Calculated properties

[HSE06] TiRu₄Ge₃ (I4/mmm, #139): heat of formation = -0.7 eV/atom
[HSE06+BSE] C₆H₁₁NO₅ (P1, #1), at 4 GPa: lowest direct exciton binding energy = 2.740 eV, lowest bright exciton energy = 4.901 eV, BSE refractive index at 589 nm = 1.716
[LDA] YCuGeS₃ (P2₁/m, #11) (remark: doubtful: it includes the strain energy of another functional's geometry): heat of formation = -1.1 eV/atom
[MACE-MPA-0 (machine-learned potential)] Mg₂GdAg (I4/mmm, #139), at 1.5 GPa: volume = 22 A^3/atom
[r2SCAN] VW2Si6 (Immm), +0.8% uniaxial strain along [100]: a = 3.214 Å, unit-cell parameter b = 7.780 Å, lattice parameter c = 9.501 Å, mass per unit volume = 8.207 g/cc, mean nearest-neighbor separation = 2.563 Å, min. V–1NN distance = 2.568 Å
[r2SCAN] CoZn₆Pd (P4/mmm, #123), at 15 GPa: a = 3.645 Å, lattice parameter c = 7.268 Å, mass per unit volume = 9.586 g/cc, mean nearest-neighbor separation = 2.530 Å, min. Zn–1NN distance = 2.514 Å, longest Zn–X distance (X = first-shell neighbor) = 2.635 Å
[AM05] Hf4FeCuP2 (Pm), +1% uniaxial strain along [001]: electronic DOS in a window of about ±0.2 eV centered on the Fermi energy = 0.628 states/eV per atom
[mBJ] Ba₃P₂O₂S₆ (P3̄m1, #164): computed energy gap = 3.4 eV